{"compound": "Ga2Ca3O6", "space_group": "I4/mmm", "system": "pressure: 3 GPa", "method": "DD-r2SCANH", "calculated minimum direct energy gap [eV]": 5.578}
{"compound": "spinel Mg2SiO4", "system": "(001) biaxial strain, ε∥ = -3.6%, ε⊥ = 0", "method": "HSE06", "calculated minimum direct energy gap [eV]": 7.760, "measured": "unstrained Mg2SiO4 (forsterite, Pnma): band gap 8.7 eV (300 K, normal-incidence specular reflectance)"}
{"compound": "AlPS2Se2", "space_group": "P1", "method": "PBEsol", "calculated minimum direct energy gap [eV]": 1.935}
{"compound": "Pb2SnSiO8", "space_group": "C2/m", "method": "M05-2X", "calculated minimum direct energy gap [eV]": 4.921}
{"compound": "AlGa2InO6", "space_group": "R-3", "method": "r2SCAN", "calculated minimum direct energy gap [eV]": 3.568}
{"compound": "CuCsCl2", "space_group": "R-3m", "method": "HSE06", "calculated minimum direct energy gap [eV]": 4.961}
{"compound": "cinnabar-type CdTe", "system": "uniaxial [1-100] strain of +0.5%", "method": "TASK", "calculated minimum direct energy gap [eV]": 1.244, "measured": "unstrained CdTe (F-43m): band gap 1.5 eV (bulk)"}
{"compound": "ThCdK2Te4", "space_group": "P2/m", "method": "DSH", "calculated minimum direct energy gap [eV]": 2.015}
{"compound": "ZnMg3Se4", "space_group": "P-43m", "method": "rMGGAC", "calculated minimum direct energy gap [eV]": 3.547}
{"compound": "SnSe2O6", "space_group": "P21/c", "system": "+2.4% (100) biaxial strain", "method": "r2SCANh", "calculated minimum direct energy gap [eV]": 5.043}
{"compound": "CoSb2-type IrN2", "system": "uniaxial [010] strain of -2.4%", "method": "HSE06", "calculated minimum direct energy gap [eV]": 1.766, "ΔE vs. the undeformed cell [meV per atom]": 15.59, "applied uniaxial stress (σ > 0 for tension) [GPa]": -23.69}
{"compound": "AlGa3P4", "space_group": "P-4m2", "system": "(001) biaxial strain, ε∥ = +1.5%, ε⊥ = 0", "method": "HSE06", "calculated minimum direct energy gap [eV]": 2.248}
{"compound": "SnCdCuAgS4", "space_group": "I-4", "method": "mBJ", "calculated minimum direct energy gap [eV]": 0.695}
{"compound": "ZnCd5Se4Te2", "space_group": "P3m1", "method": "r2SCAN", "calculated minimum direct energy gap [eV]": 0.436}
{"compound": "Rb2NaAuO", "space_group": "P4/mmm", "system": "on the lattice of K2NaAuO", "method": "WC", "calculated minimum direct energy gap [eV]": 0.462}
{"compound": "BaKSeCl", "space_group": "P4/mmm", "method": "M06-2X", "calculated minimum direct energy gap [eV]": 5.315}